Calculated properties

Rh6TiHf in P4/mmm, no. 123, +2.4% biaxial strain parallel to (001), zero out-of-plane strain / HSE06 / density of states within about 0.2 eV of the Fermi level 0.663 states/eV per atom / energy relative to the unstrained cell 27.07 meV/atom / mean in-plane stress, positive in tension 11.84 GPa
Mo3InO9 in P6mm / PBEsol+DMFT / largest lasting moment of a d shell in the paramagnet 0.275 μB / largest instantaneous moment of a d shell 1.572 μB / mass enhancement of the quasiparticles 1.372
Ni4MnFe2 in Imm2, no. 44 / PBEsol (remark: doubtful) / density of states within about 0.2 eV of the Fermi level 1.215 states/eV per atom / spin polarisation near the Fermi level -31.72 % / largest spin moment on one atom 2.528 μB
BaIrSn in P4/nmm / PBEsol / volume 27.4 Å³/atom
Sn2Si4GeC in Pm, no. 6, under +2.25% shear between [001] and [010] / HSE06 / density of states within about 0.2 eV of the Fermi level 0.035 states/eV per atom
Zn3Rh4As in I4/mmm, no. 139 / PBEsol / density of states within about 0.2 eV of the Fermi level 0.264 states/eV per atom / shear modulus (Hill average) 80.19 GPa / Young's modulus (Hill average) 212.8 GPa / elastic constant C11 329.1 GPa / elastic constant C12 136.8 GPa / elastic constant C13 156.2 GPa
Li2PbI4 in Imma / PET-OMat-S (machine-learned potential) / volume 36.8 Å³/atom
AgCoW2Nb4 in R-3m, no. 166 / PBEsol (remark: without LO-TO splitting) / top optical phonon 221 cm-1